## Pca2₁ Hf$_{0.5}$Zr$_{0.5}$O$_2$ with 3.12% Ba on cation sites, compensated by vacancies on 1.56% of O sites, ε = -3% (biaxial), (001) film, Zr$_{16}$Hf$_{15}$BaO$_{63}$ SQS supercell, uniform P reversal, oxygen moving across the cation planes via a Pbcm structure
r2SCAN+rVV10 results
mean travel of the anions relative to the cations: 0.646 Å
effective charge of an anion over its travel: -1.95 e

## Mg-doped polar orthorhombic (Pca2_1) ZrO$_2$ with Mg on 3.12% of cation sites, compensating vacancies on 1.56% and uncompensated vacancies on 1.56% of the O sites, 0 GPa, one Zr$_{31}$MgO$_{62}$ quasirandom supercell, spatially uniform +P to −P switching, tetragonal pathway
r2SCAN+rVV10 results
mean travel of the anions relative to the cations: 0.547 Å
effective charge of an anion over its travel: -1.97 e

## wurtzite Al$_{0.75}$Sc$_{0.25}$N with carbon and oxygen impurities occupying 4.17% and 4.17% of the anion sublattice, respectively, unstressed, one Al$_{36}$Sc$_{12}$C$_2$N$_{44}$O$_2$ SQS, uniform polarity inversion across the flat-layer hexagonal state
r2SCAN+rVV10 results
mean travel of the anions relative to the cations: 1.026 Å
effective charge of an anion over its travel: -3.00 e

## wurtzite GaN with Zn on 16.7% of the cation sites and Hf on 16.7% of the cation sites, (0001) film at 0% biaxial strain, one quasi-random Ga32Zn8Hf8N48 cell, uniform polarization reversal through the layered hexagonal structure
r2SCAN+rVV10 results
mean travel of the anions relative to the cations: 1.236 Å
effective charge of an anion over its travel: -2.98 e

## wurtzite AlN with Ca on 16.7% of the cation sites and Si on 16.7% of the cation sites, (0001) film at -2% biaxial strain, one quasi-random Al32Ca8Si8N48 cell, uniform polarization reversal through the layered hexagonal structure
r2SCAN+rVV10 results
mean travel of the anions relative to the cations: 1.256 Å
effective charge of an anion over its travel: -2.94 e

## Ca-Si co-doped wurtzite GaN with 8.33% Ca and 8.33% Si on the cation sites, -2% biaxially strained (0001) film, disorder represented by a single Ga$_{40}$Ca$_4$Si$_4$N$_{48}$ SQS, concerted polarization flip through the flat-layered hexagonal structure
r2SCAN+rVV10 results
mean travel of the anions relative to the cations: 1.356 Å
effective charge of an anion over its travel: -2.91 e

## polar orthorhombic (Pca21) Hf0.5Zr0.5O2 with N on 1.56% of the anion sites and F on 1.56% of the anion sites, stress-free, one quasi-random Hf16Zr16O62NF cell, uniform polarization reversal with the polar and spacer layers swapping roles
r2SCAN+rVV10 results
mean travel of the anions relative to the cations: 0.566 Å
effective charge of an anion over its travel: -1.95 e

## Be-Ge co-doped wurtzite AlN with 16.7% Be and 16.7% Ge on the cation sites, unstressed, one Al$_{32}$Be$_8$Ge$_8$N$_{48}$ SQS, uniform polarity inversion across the flat-layer hexagonal state
r2SCAN+rVV10 results
mean travel of the anions relative to the cations: 1.186 Å
effective charge of an anion over its travel: -2.97 e

## Pca2₁ ZrO$_2$ with 6.25% Lu on cation sites, compensated by vacancies on 1.56% of O sites, ε = -2% (biaxial), (001) film, Zr$_{30}$Lu$_2$O$_{63}$ SQS supercell, uniform P reversal, oxygen moving across the cation planes via a Pbcm structure
r2SCAN+rVV10 results
mean travel of the anions relative to the cations: 0.704 Å
effective charge of an anion over its travel: -1.95 e

## polar orthorhombic (Pca21) ZrO2 with uncompensated vacancies on 1.56% of the O sites, (001) film at 0% biaxial strain, Zr32O63 cell, uniform polarization reversal through the tetragonal structure
r2SCAN+rVV10 results
mean travel of the anions relative to the cations: 0.595 Å
effective charge of an anion over its travel: -1.97 e

## Pca2₁ Hf$_{0.5}$Zr$_{0.5}$O$_2$ with 12.5% Gd on cation sites, compensated by vacancies on 3.12% of O sites, ε = -2% (biaxial), (001) film, Hf$_{14}$Zr$_{14}$Gd$_4$O$_{62}$ SQS supercell, uniform P reversal, oxygen moving across the cation planes via a Pbcm structure
r2SCAN+rVV10 results
mean travel of the anions relative to the cations: 0.773 Å
effective charge of an anion over its travel: -1.97 e

## Ca-Sn co-doped wurtzite GaN with 12.5% Ca and 12.5% Sn on the cation sites, unstressed, one Ga$_{36}$Ca$_6$Sn$_6$N$_{48}$ SQS, uniform polarity inversion across the flat-layer hexagonal state
r2SCAN+rVV10 results
mean travel of the anions relative to the cations: 1.267 Å
effective charge of an anion over its travel: -3.00 e

## polar orthorhombic (Pca21) Hf0.5Zr0.5O2 with Mg on 3.12% of the cation sites and compensating vacancies on 1.56% of the O sites, (001) film at +1% biaxial strain, one quasi-random Zr16Hf15MgO63 cell, uniform polarization reversal through the tetragonal structure
r2SCAN+rVV10 results
mean travel of the anions relative to the cations: 0.520 Å
effective charge of an anion over its travel: -1.92 e

## GaN (wurtzite), In content 16.7% of cation sites, -3% biaxially strained (0001) film, disorder represented by a single Ga$_{40}$In$_8$N$_{48}$ SQS, concerted polarization flip through the flat-layered hexagonal structure
r2SCAN+rVV10 results
mean travel of the anions relative to the cations: 1.406 Å
effective charge of an anion over its travel: -2.88 e